Computed values

Calculations on the F_{O}–Ga_{Sn} complex in rutile stannic oxide (energetically preferred configuration in each charge state) with DD-r2SCAN (remark: the supercell may bias an open shell's anisotropy; not checked against measurements) yield a minimum principal component of the elastic dipole tensor, charge state +1, Fermi level at the valence band maximum (positive for expansion) of -14.8 eV, a P_2 (principal elastic dipole components ordered P_1 ≤ P_2 ≤ P_3, positive = expansive), q = +1, E_F = E_VBM of -4.3 eV and a largest principal value of the elastic dipole tensor in charge state +1 with the Fermi level at the VBM (positive for lattice expansion) of 7.7 eV.

With r²SCAN, we obtain for the O_{F}–O_{F} complex in cubic calcium fluoride (energetically preferred configuration in each charge state) (remark: not checked against measurements) a lowest principal value of the force dipole tensor at defect charge q = 0 (positive when it dilates the crystal) of -5.6 eV, a middle principal value of the elastic dipole tensor P_ij at q = 0 (positive = expands the crystal) of 2.5 eV and a maximum eigenvalue of the elastic dipole tensor P_ij for q = 0 (positive = expansive) of 7.7 eV.

With HSE, we obtain for In on Ge's site next to interstitial H in diamond-cubic Ge in Fd-3m (in its lowest form at each charge) a lowest principal value of the force dipole tensor at defect charge q = 0 (positive when it dilates the crystal) of 8.3 eV, a middle principal value of the elastic dipole tensor P_ij at q = 0 (positive = expands the crystal) of 9.2 eV and a maximum eigenvalue of the elastic dipole tensor P_ij for q = 0 (positive = expansive) of 10.5 eV.

With r²SCAN, we obtain for the Mg_{Ga}–Ga_{i} complex in beta-gallium(III) oxide (energetically preferred configuration in each charge state) (remark: not checked against measurements) a minimum principal component of the elastic dipole tensor, charge state +2, Fermi level at the valence band maximum (positive for expansion) of 4.7 eV, a P_2 (principal elastic dipole components ordered P_1 ≤ P_2 ≤ P_3, positive = expansive), q = +2, E_F = E_VBM of 11.7 eV and a largest principal value of the elastic dipole tensor in charge state +2 with the Fermi level at the VBM (positive for lattice expansion) of 21.1 eV.

Calculations on the Fe_{i} defect in GaAs (gallium(III) arsenide) (energetically preferred configuration in each charge state) with DD-r2SCAN yield a minimum principal component of the elastic dipole tensor, charge state +2, Fermi level at the valence band maximum (positive for expansion) of 7.2 eV, a P_2 (principal elastic dipole components ordered P_1 ≤ P_2 ≤ P_3, positive = expansive), q = +2, E_F = E_VBM of 7.2 eV and a largest principal value of the elastic dipole tensor in charge state +2 with the Fermi level at the VBM (positive for lattice expansion) of 8.4 eV.

With DD-r2SCAN, we obtain for the Pt_{Si}–Sn_{Si} complex in Si (silicon) (energetically preferred configuration in each charge state) (remark: the spin is unsure) a lowest principal value of the force dipole tensor at defect charge q = 0 (positive when it dilates the crystal) of -0.9 eV, a middle principal value of the elastic dipole tensor P_ij at q = 0 (positive = expands the crystal) of 1.1 eV and a maximum eigenvalue of the elastic dipole tensor P_ij for q = 0 (positive = expansive) of 16.9 eV.

With HSE, we obtain for the Nb_{Hf}–Sc_{Hf} complex in baddeleyite-type hafnia (energetically preferred configuration in each charge state) (remark: the supercell may bias an open shell's anisotropy; not checked against measurements) a minimum principal component of the elastic dipole tensor, charge state -1, Fermi level at the valence band maximum (positive for expansion) of -4.3 eV, a P_2 (principal elastic dipole components ordered P_1 ≤ P_2 ≤ P_3, positive = expansive), q = -1, E_F = E_VBM of -2.8 eV and a largest principal value of the elastic dipole tensor in charge state -1 with the Fermi level at the VBM (positive for lattice expansion) of 1.4 eV.

With DD-r2SCAN, we obtain for the F_{O}–Y_{Zr} complex in zircon-type ZrSiO4 (energetically preferred configuration in each charge state) (remark: the supercell may bias an open shell's anisotropy; not checked against measurements) a minimum principal component of the elastic dipole tensor, charge state +1, Fermi level at the valence band maximum (positive for expansion) of 12.8 eV, a P_2 (principal elastic dipole components ordered P_1 ≤ P_2 ≤ P_3, positive = expansive), q = +1, E_F = E_VBM of 15.4 eV and a largest principal value of the elastic dipole tensor in charge state +1 with the Fermi level at the VBM (positive for lattice expansion) of 16.0 eV.

With HSE, we obtain for the F_{O}–Sc_{Zr} complex in monoclinic zirconium dioxide in P21/c (energetically preferred configuration in each charge state) (remark: the supercell may bias an open shell's anisotropy; not checked against measurements) a minimum principal component of the elastic dipole tensor, charge state +1, Fermi level at the valence band maximum (positive for expansion) of -0.1 eV, a P_2 (principal elastic dipole components ordered P_1 ≤ P_2 ≤ P_3, positive = expansive), q = +1, E_F = E_VBM of 0.2 eV and a largest principal value of the elastic dipole tensor in charge state +1 with the Fermi level at the VBM (positive for lattice expansion) of 1.7 eV.

Calculations on the F_{O}–Ti_{Hf} complex in ordered Hf0.5Zr0.5O2 in Pc (chemically ordered alloy, most stable configuration at every charge state) with DD-r2SCAN (remark: the supercell may bias an open shell's anisotropy; not checked against measurements) yield a lowest principal value of the force dipole tensor at defect charge q = 0 (positive when it dilates the crystal) of -4.3 eV, a middle principal value of the elastic dipole tensor P_ij at q = 0 (positive = expands the crystal) of -1.4 eV and a maximum eigenvalue of the elastic dipole tensor P_ij for q = 0 (positive = expansive) of 0.2 eV.

With r²SCAN, we obtain for the B_{Mg}–Ga_{Mg} complex in MgO (magnesia) (energetically preferred configuration in each charge state) (remark: not checked against measurements) a lowest principal value of the force dipole tensor at defect charge q = 0 (positive when it dilates the crystal) of 3.2 eV, a middle principal value of the elastic dipole tensor P_ij at q = 0 (positive = expands the crystal) of 18.0 eV and a maximum eigenvalue of the elastic dipole tensor P_ij for q = 0 (positive = expansive) of 21.8 eV.

With DD-r2SCAN, we obtain for the C_{Si}–N_{C} complex in 4H-silicon carbide (energetically preferred configuration in each charge state) (remark: not checked against measurements) a minimum principal component of the elastic dipole tensor, charge state +1, Fermi level at the valence band maximum (positive for expansion) of -23.2 eV, a P_2 (principal elastic dipole components ordered P_1 ≤ P_2 ≤ P_3, positive = expansive), q = +1, E_F = E_VBM of -16.8 eV and a largest principal value of the elastic dipole tensor in charge state +1 with the Fermi level at the VBM (positive for lattice expansion) of 2.2 eV.